formula	system	theory	remark	activation barrier from the adsorbed reactant [eV]
carbon-depositing step COH* → OH* + C* on the (211) face of iridium	-	RPBE//rev-vdW-DF2	-	1.58
Mo(CO)(NO)(a) → Mo(NO)(a) + CO(a) on the molybdenum (111) surface	-	RPBE//rev-vdW-DF2	-	0.58
reaction H2* → 2 H* on Ru(0001) precovered with 1.9 dmbd per nm²	1.59 nm² cell, dmbd: 2,3-dimethylbutadiene	r2SCAN+rVV10//rev-vdW-DF2	the same calculation in rev-vdW-DF2 missed its lab check on clean surfaces' barriers; an adsorbed state may be short-lived	0.00
CH3CH(CH2)NC(CH3)NC(CH2)CH2(a) → CH3C(N)NC(CH2)CH2(a) + CH3CHCH2(a) on the copper (111) surface	-	r2SCAN+rVV10//rev-vdW-DF2	the same calculation in rev-vdW-DF2 missed its lab check	1.28
H atom transfer from adsorbed AlH(CH3) to the Al-terminated Al3Ta(110) surface, leaving Al(CH3)*	-	r2SCAN+rVV10//rev-vdW-DF2	the same calculation in rev-vdW-DF2 missed its lab check; the top lies below the separated reactants or products	0.45
loss of one H atom from adsorbed CH3N(CH2)CH2CH2N(CH3)CH3 to the Al/Co-terminated CoAl(110) surface, leaving CH3N(CH)CH2CH2N(CH3)CH3* and H*	-	RPBE//rev-vdW-DF2	-	0.29
elementary step CH2NH2* + * → CH2* + NH2* on Al-terminated Al3Ti(110)	-	optB88-vdW//rev-vdW-DF2	the same calculation in rev-vdW-DF2 missed its lab check	1.25
reaction SiH3N(CH3)2* → N(CH3)2* + SiH3* on Si-terminated tetragonal MoSi2(112) precovered with 12.1 O per nm²	1.24 nm² cell	rev-vdW-DF2	this method missed its lab check on clean surfaces' barriers; the surface itself rearranges; the layer has a lower arrangement that the search missed; may include a further rebuilding of the surface	1.34